Calculated properties

- Zr3O (R-3c, No. 167), Zr-site Ga (Ga(Zr)), 1 in 24: PBEsol energy of substitution 0.65 eV
- Zn2Cd2MgS5 (Cm, No. 8): GAM CBM effective mass 0.21 m_e
- CuAuNi2 (P4mm, No. 99): PBEsol volume per atom 12.3 Å3/atom
- Ti2VRuO6 (R3), neutral Ti-on-Ru antisite, 40-atom cell: PBEsol electronic DOS in a window of about ±0.4 eV centered on the Fermi energy 0.632 states/eV per atom, DOS spin polarization near EF 31.22 %, total spin moment per cell 7.883 μ_B, largest atomic spin magnetic moment 1.494 μ_B
- SnMgSr(0 1 0) (Pnma, No. 62), 9.7 Å film: r2SCAN+rVV10 ionization potential (IP) 3.22 eV
- Cu5RuTi6 (P4mm, No. 99), neutral Cu-site vacancy (V(Cu)) (site 3 of 5), 48-atom cell: r²SCAN avg. 1NN radial relaxation around the defect (+ outward, − inward) -0.041 Å, maximum host-atom displacement 0.090 Å
- pyrite-type SiN2(0 0 1), 6.7 Å film: HSE06 E_surf 2.50 J m-2
- In4Cd3ZnLa4Mg4 (P-43m, No. 215): PBEsol compression modulus 55 GPa
- 211 MAX phase AlNb2C, Al-site Li (Li(Al)), 1 in 8: r²SCAN lattice parameter a 3.107 Å, cell length c 13.99 Å, ⟨d⟩ from the doped site to its 12 NNs 3.002 Å, lattice volume change on a per-atom basis 0.465 %
- chalcopyrite SnCdAs2, Cd-site Mo (Mo(Cd)), 1 in 8: HSE06 energy of substitution 2.44 eV
- Ga5NiPdSr(0 1 0) (Imm2, No. 44), 14.2 Å film: HSE06 electronic DOS in a window of about ±0.2 eV centered on the Fermi energy 0.332 states/eV per atom
- AsS (C2/m): rVV10 electronic DOS in a window of about ±0.4 eV centered on the Fermi energy 0.126 states/eV per atom
- V2Se3SH2 (Pm, No. 6): rev-vdW-DF2 hole effective mass (harmonic mean over directions) 2.024 m_e, median optical excitation energy 3.156 eV, mixing enthalpy with respect to R3m VSe2H and R3m VS2H -0.198 meV/atom
- SnTe3(1 1 0) (P4/mmm, No. 123), 9.4 Å film: r2SCAN+rVV10 (remark: doubtful: it includes the strain energy of another functional's geometry) E_surf 0.30 J m-2
- YInSe2 (R3m), (11-20) surface, 8.1 Å film: HSE06 E_surf 0.49 J m-2
- WTa2Zr2C5 (Cm, No. 8), neutral C-site vacancy (V(C)) (site 3 of 5), 30-atom cell: PBEsol electronic DOS in a window of about ±0.4 eV centered on the Fermi energy 0.312 states/eV per atom
- ZnSr2PAs(1 1 0) (Cmc21, No. 36), 4.1 Å film: PBEsol calculated VBM–CBM gap 1.09 eV
- Eu2H3Br(11-20) (P-3m1, No. 164), 7.9 Å film: HSEsol calculated VBM–CBM gap 1.60 eV
- PtSSe (R-3m), I substituting for Se, 1 in 8: HSE06+D3(BJ) calculated largest Eg near the Fermi energy 0.288 eV, calculated E_LUMO − E_HOMO 0.000 eV
- Hg3Eu(0001) (P63/mmc, No. 194), 5.0 Å film: MGGAC (remark: not the ground state; doubtful) DOS spin polarization near EF 31.15 %
- MnGaSn (I4/mmm), (001) surface, 18.3 Å film: PBEsol WF 4.69 eV
- B4As3P (P-43m, No. 215): PBEsol absorption edge at α = 10 μm⁻¹ 3.358 eV, spectral reflectance at 589 nm 30.05 %, index of refraction at 589 nm 3.426, extinction coefficient κ (λ = 589 nm) 0.022, index of refraction at 193 nm 2.211, extinction coefficient κ (λ = 193 nm) 3.558
- Pt2SnTaSe8 (Pm, No. 6): PET-OMat-S (machine-learned potential) (remark: doubtful: it includes the strain energy of another functional's geometry) heat of formation -0.44 eV atom⁻¹
- TaSn3SSe7 (P3m1), Nb substituting for Ta, 1 in 4: r2SCAN+D3(BJ) electronic DOS in a window of about ±0.4 eV centered on the Fermi energy 0.198 states/eV per atom